Q: What does DFT (PBEsol) give for Pt_{Co} (site 2 of 3) in CuCo5Ti6 (Immm, no. 71) (1-in-10 replacement) (remark: doubtful: it relaxed to a cell whose proportions differ from the given one's by over 8%)?
A: The density of states within about 0.4 eV of the Fermi level is 1.134 states/eV per atom, the spin polarisation near the Fermi level is 11.07 %, the net spin moment of the cell is 6.207 μB and the largest spin moment on one atom is 0.882 μB.